Computed values

WMoS4, sheet, on the lattice of WMoSe4 by DFT-PBEsol → conduction band minimum below the vacuum level 4.79 eV